Calculated properties

- initially pristine TiN (100), with 2.8 N per nm² replaced by O, surface area of 0.71 nm² per cell: RPBE//r²SCAN+rVV10 electronic work function 2.44 eV, work function change relative to the unmodified surface -0.19 eV
- reduced-density amorphous InGaZnO4 (ρ = 4.75 g cm⁻³), Zn atom (bonded to 3 O at 1.87 to 1.95 Å), defect-free quenched configuration #4: r²SCAN with semicore states (remark: such values missed their lab check; a learned potential made the glass) ⁶⁷Zn NMR quadrupolar coupling parameter C_Q 50.6 MHz
- gas-phase reaction Al(CH3O)Cl2 → Al(CH3O)Cl + Cl: a collision-limit estimate on CCSD(T)//PBE0-D3(BJ) with Lindemann falloff (remark: not checked against measurements) log10 of the upper limit to the rate constant in s⁻¹ at 300 °C in 100 Pa of N2 -27.4
- La2InSi2 (Pbam, no. 55), r2SCAN-relaxed structure, c < a < b: LAK + Boltzmann transport with a constant mean free path (remark: the same calculation in r2SCAN missed its lab check; so anisotropic that a polycrystal's value can lie far from the mean) apparent carrier density 1/(e·abs(⟨RH⟩)) at 295 K 0.543 ×10²² cm⁻³, μH/λ at 295 K (mean free path λ in nm) 3.53 cm²/(V s)
- amorphous Al2O3 surface with an OH density of 7.2 nm⁻², reaction O-H* + Zr(NMe2)4 → O-Zr(NMe2)3* + HNMe2 (Zr(NMe2)4 = tetrakis(dimethylamido)zirconium), 1.11 nm² supercell, gas pressure 10 Pa: transition-state theory on optB88-vdW//r²SCAN+rVV10 (remark: r2SCAN+rVV10 missed its lab check on sticking probabilities; crowded by its periodic images; includes a surface proton's move; one patch of a glass that a learned potential made; the slab has a lower form) log10 of the net turnover frequency in s⁻¹ at 150 °C, neglecting competing reactions 4.2, log10 of the net turnover frequency in s⁻¹ at 250 °C, neglecting competing reactions 4.1, log10 of the net turnover frequency in s⁻¹ at 350 °C, neglecting competing reactions 4.1, log10 of the net turnover frequency in s⁻¹ at 450 °C, neglecting competing reactions 4.1
- fluorinated wurtzite ZnO(10-10), with 11.9 F per nm², O atom (in ClMoO2; bonded to Mo) of reacted MoO2Cl2 (split into ClMoO2 (on F, O and Zn) and Cl (on Zn)), coverage = 0.75/nm2: r²SCAN ΔSCF on r²SCAN+rVV10 geometries (remark: not checked against measurements; the surface is metastable, as it has a lower form; other products may be lower) ΔBE_initial(O 1s) vs. O bonded to Mo in MoO2Cl2(g) 0.91 eV
- gaseous ZnCpEt⁺, doublet, rearranged, cation of: (cyclopentadienyl)(ethyl)zinc: ωB97X-D3(BJ) ZPVE 3.997 eV
- gas-phase dissociation AlBr3(NHMe2)⁻ → AlBr2(NHMe2) + Br⁻: ωB97M-V//ωB97X-D3(BJ) (remark: not checked against measurements) dissociation energy at 0 K 1.46 eV
- hydrogen interstitial close to the amorphous Al2O3/amorphous SiO2 interface, z = 2.5 Å into a-Al2O3 (z = 0 at interface 2), nearest bonded atoms 1 O at q = +1 and 2 Al at q = -1: HSE06 (remark: one site in one model; this method missed its lab check) isotropic 1H hyperfine parameter at the most spin-polarized atom in charge state 0 476.6 MHz
- clean Mo(110) compared with amorphous SiO2 with an OH density of 4.1 nm⁻², initial uptake of tricarbonyl(trimethylenemethane)ruthenium after the inhibitor butylphosphonic acid (100 Pa; a full layer wherever it stays), precursor pressure of 10 Pa: transition-state theory on rev-vdW-DF2//r²SCAN+rVV10 (no better than guessing on published processes) (remark: this method missed its lab check on sticking probabilities; first steps on ideal surfaces, not a film's selectivity; one patch of a glass that a learned potential made; the reference surface relaxed to a lower form; the slab has a lower form; this approach missed its lab check on selectivity; uptake on Mo(110) may be too low; uptake on SiO2 may be too high) log10 of the relative uptake rate on Mo(110) versus SiO2 at 150 °C -71.4, log10 of the relative uptake rate on Mo(110) versus SiO2 at 250 °C -58.0
- neutral P atom interacting with a neutral As atom in vacuum, lowest electronic state found, head-on collision, vs. center-of-mass energy: scalar-relativistic MP2 (remark: not checked against measurements) internuclear separation at closest approach for E = 1000 eV 0.499 Å, internuclear separation at closest approach for E = 3000 eV 0.3287 Å
- reaction TaCl5(C2H4)(g) → TaCl4(C2H4)(g) + Cl(g): ωB97M-V//ωB97X-D3(BJ) (remark: not checked against measurements) bond cleavage energy at 0 K 3.39 eV
- clean W(110), reaction SiMe2(nOct)(NMe2) → SiC11H26N* + CH3* (SiMe2(nOct)(NMe2) = (dimethylamino)dimethyl(octyl)silane), A = 1.48 nm² per cell: RPBE//r²SCAN+rVV10 (remark: r2SCAN+rVV10 missed its lab check on barriers; crowded by its periodic images) energy barrier with respect to the adsorbed state 1.02 eV, ETS − E(separated reactants) 1.95 eV
- Pb segregated at the Σ5 (310)[001] symmetric tilt grain boundary in fcc Cu, one impurity atom per 0.81 nm²: r2SCAN (remark: only its sign was checked against measurements) change in Griffith work of interfacial separation per solute atom (Rice-Wang, negative if embrittling), solute at the energetically preferred site on either fracture surface -1.28 eV, ΔW_sep (solute at its lowest-energy fracture-surface site) -0.25 J m⁻²
- decomposition of surface-bound HCN to surface-bound CH and N on Ru(0001) already carrying 5.9 N adatoms per nm², in-plane cell area 1.02 nm²: optB88-vdW//rev-vdW-DF2 (remark: the same calculation in rev-vdW-DF2 missed its lab check on clean surfaces' barriers; the barrier may be too high, as the path starts above the reactants' lowest state; any barrier to entering the layer is left out) transition-state energy relative to the gas-phase reactant 0.16 eV
- a-InGaZnO (In:Ga:Zn = 10:1:1) with one O atom replaced by N, O site with original O–In bond lengths of 2.15, 2.15, 2.21 and 2.21 Å, EF at the CBM, referenced to ½N2 and ½O2: HSE06 (relaxed in HSE06) (remark: a learned potential made the glass; not checked against measurements, and a related check on crystals missed; one site in one model) ΔEf (charge +1) 5.93 eV, ΔEf (charge 0) 4.96 eV, ΔEf (charge -1) 3.87 eV